crystal	space group	case	functional	remark	result
MgHg3Se4	I-42m	-	DFT (LDA)	-	calculated gap between filled and empty levels 0.000 eV
Hg₅ZnTe₆	P3m1	neutral Hg vacancy (site 5 of 5), 48 atoms per supercell	DFT (LDA)	-	calculated gap between filled and empty levels 0.000 eV
InAl₅P₃Sb₃	P3m1	substitutional Zn impurity at the In site, site fraction 1/4	TPSSh	-	calculated gap between filled and empty levels 0.000 eV
HfZrS₃Te	P2/m	-	HSE06+D3(BJ)	-	calculated gap between filled and empty levels 0.095 eV
SrRuP2O8	C2/m	As substituting for P, 1 in 6	DFT-HSE06	-	calculated gap between filled and empty levels 1.968 eV; net spin moment of the cell 6 μB; largest spin moment on one atom 1.301 μB
In2NP	P3m1	Ge substituting for In (site 2 of 6), 1 in 18	DFT-HSE06	-	calculated gap between filled and empty levels 0.000 eV
MgCu₂SiS₄	Pmn2₁	substitutional Mo impurity at the Mg site, site fraction 1/4	AM05	-	calculated gap between filled and empty levels 0.267 eV
PdF₄	-	two-dimensional (2D) nanosheet	DFT (LDA)	-	calculated gap between filled and empty levels 0.000 eV
In₄P₃Sb	P1	-	AM05	doubtful: the k-points may have missed a band edge, or a crossing of bands	calculated gap between filled and empty levels 0.099 eV
Mg2C3	C2/m	Au substituting for Mg, 1 in 16	r2SCAN+rVV10	doubtful: a missing or small moment may come from starting with too little spin, or none	calculated gap between filled and empty levels 0.000 eV
MgPbSnS3	P3m1	-	r2SCAN+rVV10+SOC	-	calculated gap between filled and empty levels 0.000 eV
Zn2TiO4	Fd-3m	neutral Zn vacancy, 28-atom cell	DD-PBE0	-	calculated gap between filled and empty levels 0.000 eV; net spin moment of the cell 2 μB; largest spin moment on one atom 0.195 μB
AgCuCdGeSe₄	I4̄	substitutional Tl impurity at the Cd site, site fraction 1/4	AM05	-	calculated gap between filled and empty levels 0.000 eV
Ga₂Te₅	I4/m	substitutional Mo impurity at the Ga site, site fraction 1/8	DFT-HSE06	-	calculated gap between filled and empty levels 0.578 eV; net spin moment of the cell 1 μB; largest spin moment on one atom 0.863 μB
chalcopyrite CuGaTe₂	I4̄2d	substitutional Sn impurity at the Te site, site fraction 1/16	DFT (LDA)	-	calculated gap between filled and empty levels 0.000 eV
HfCoP	Pnma	neutral Hf-on-Co antisite, 24 atoms per supercell	SOGGA	doubtful: the moment doesn't fit the electron count, so bands are partly filled on this k-mesh	calculated gap between filled and empty levels 0.000 eV